[r2SCAN+rVV10] Tb-substituted polar orthorhombic HfO2 with Tb on 12.5% of cation sites and 3.12% of the O sites vacant to compensate it, 0 GPa, one Hf28Tb4O62 quasirandom supercell, spatially uniform +P to −P switching, tetragonal pathway: mean travel of the anions relative to the cations = 0.409 Å, effective charge of an anion over its travel = -1.99 e
[r2SCAN+rVV10] Pca2₁ Hf0.5Zr0.5O2, (101)-oriented film at +2% epitaxial strain, biaxial, one Hf16Zr16O64 special quasirandom structure, uniform switching through the t-phase (remark: the tetragonal structure is distorted): mean travel of the anions relative to the cations = 0.531 Å, effective charge of an anion over its travel = -1.94 e